First-principles data

* initially bare anatase TiO₂(101) surface at an adsorbed HCl coverage of 7.8 nm⁻², in-plane supercell area: 1.16 nm2: r2SCAN+rVV10 Bader charge state (average net charge) of newly added H attached to 1 O 0.64 e, average H–O bond length of added H bonded to 1 O 0.972 Å
* reaction AlH3(N(CH3)3)* → AlH3* + N(CH3)3* on Ir(111) precovered with 11.6 F per nm², periodic surface cell of 1.03 square nanometres: RPBE//rev-vdW-DF2 (remark: it may split as it lands; only an estimate, as no saddle converged) activation barrier relative to the adsorbed reactant 2.24 eV